Simulation summary

## dehydrated amorphous SiO₂ with strained, exposed Si sites and 1.4 free OH/nm², surface Si atom (bonded to 4 O, and to O of the adsorbate; 1.5 Å below the adsorbate-free surface's top heavy atom) beside intact adsorbed butanal, surface coverage 0.69 nm⁻²
r2SCAN ΔSCF on r2SCAN+rVV10 geometries results
remark: its lab check passed, but had no case like this; one small patch, and a learned potential made the glass; the surface is metastable, as it has a lower form; at best metastable, as a reacted form is lower
Si 2p3/2 XPS binding energy referred to the vacuum level of the surface before adsorption and calibrated to a single measured peak: 109.53 eV
E_B(Si 2p3/2) − E_B(substrate Si 2p3/2): 0.72 eV
initial-state contribution to the substrate-referenced silicon 2p3/2 binding-energy shift: 0.97 eV
core-hole screening contribution to the Si 2p3/2 BE shift relative to the substrate signal: -0.25 eV

## Si(100)-(2×1), with one Cl on each dimer atom, surface Si atom (bonded to Cl and 2 Si, and to C of the adsorbate; 1.7 Å below the adsorbate-free surface's top heavy atom) beside reacted acetone (inserted into a surface Si-Si bond), coverage 0.85 per nm²
HSE06 ΔSCF on r2SCAN+rVV10 geometries results
remark: other products may be lower
Si 2p3/2 XPS binding energy referred to the vacuum level of the surface before adsorption and calibrated to a single measured peak: 106.02 eV
E_B(Si 2p3/2) − E_B(substrate Si 2p3/2): 0.95 eV